Calculated properties

- Rb$_2$CaMgSb$_2$ (space group Ima2, No. 46): N12 (remark: doubtful: it includes the strain energy of another functional's geometry) heat of formation -0.51 eV/atom
- MgSn4S5 (space group I4/m): SOGGA heat of formation -0.62 eV/atom
- Sr$_6$Ga$_2$O (space group Fm$\bar{3}$m, No. 225): WC heat of formation -0.71 eV/atom
- Al$_5$Ga$_3$N$_4$As$_4$ (space group Cm, No. 8): DFT-PBEsol heat of formation -0.23 eV/atom
- Al$_2$In$_2$SbTe$_3$ (space group Imm2, No. 44): DFT-PBEsol heat of formation -0.19 eV/atom
- In$_2$AsAl$_2$P$_5$ (space group I$\bar{4}$m2, No. 119): r²SCAN+SOC heat of formation -0.30 eV/atom
- RuPb$_2$ (space group P4/mmm, No. 123): WC (remark: doubtful: it includes the strain energy of another functional's geometry) heat of formation 0.36 eV/atom
- LaTa$_3$O$_9$ (space group Pnma, No. 62): DFT-PBEsol heat of formation -3.11 eV/atom
- C3Si5 (space group Pmm2): r²SCAN+rVV10 (remark: doubtful: it includes the strain energy of another functional's geometry) heat of formation 0.49 eV/atom
- RuCo$_2$PtRh$_2$Al$_6$ (space group Pmm2, No. 25): r²SCAN+rVV10 heat of formation -0.87 eV/atom
- Hg3Al2Se6 (space group R3): AM05 (remark: doubtful: it includes the strain energy of another functional's geometry) heat of formation -0.51 eV/atom
- In$_3$BP$_4$ (space group Amm2, No. 38): MACE-MPA-0 (machine-learned potential) heat of formation 0.00 eV/atom